SnAg (Cmmm) | DFT-LDA (remark: doubtful) | density of states within about 0.2 eV of the Fermi level 0.414 states/eV per atom
In<sub>3</sub>S<sub>4</sub> (Cmmm), on the lattice of Sc3S4 | HSE | density of states within about 0.2 eV of the Fermi level 0.108 states/eV per atom
W<sub>2</sub>Ta<sub>5</sub> (I4/mmm) | revTPSS | density of states within about 0.2 eV of the Fermi level 0.950 states/eV per atom
TaRhCoZn (F-43m) | GGA-PBEsol | density of states within about 0.2 eV of the Fermi level 0.729 states/eV per atom | mean Fermi velocity 2.656 10⁵ m/s | spin polarisation near the Fermi level 21.21 % | largest spin moment on one atom 0.501 μB
GaPd<sub>2</sub>Ba (R-3m), -1.5% biaxial strain in the (0001) plane, other dimensions held | r²SCAN | density of states within about 0.2 eV of the Fermi level 0.448 states/eV per atom | mean Fermi velocity 5.327 10⁵ m/s | energy relative to the unstrained cell 5.916 meV/atom | mean in-plane stress, positive in tension -2.532 GPa
Pd<sub>3</sub>Ti (Pmmn), +3% biaxial strain in the (001) plane, other dimensions held | SOGGA (remark: doubtful: the average over energy may be far from the value at the Fermi level itself, and can even change the other way) | density of states within about 0.2 eV of the Fermi level 0.545 states/eV per atom
NbSn2Te3SSe2 (Cm) | optB88-vdW | density of states within about 0.2 eV of the Fermi level 0.483 states/eV per atom
AlPt<sub>3</sub> (Pmmn) | vdW-DF | density of states within about 0.2 eV of the Fermi level 0.818 states/eV per atom
Sc2O (P-3m1) | WC | density of states within about 0.2 eV of the Fermi level 0.972 states/eV per atom | mean Fermi velocity 2.411 10⁵ m/s
InFe<sub>2</sub>Ti (P4/mmm) | DFT-LDA | density of states within about 0.2 eV of the Fermi level 1.111 states/eV per atom | mean Fermi velocity 2.084 10⁵ m/s | spin polarisation near the Fermi level -8.40 % | largest spin moment on one atom 1.681 μB
BiNbSc (I4/mmm), on the lattice of ScZrBi | MS2 | density of states within about 0.2 eV of the Fermi level 0.765 states/eV per atom
VBAsO (P4/nmm) | vdW-DF-cx | density of states within about 0.2 eV of the Fermi level 0.435 states/eV per atom | spin polarisation near the Fermi level 86.03 % | largest spin moment on one atom 2.289 μB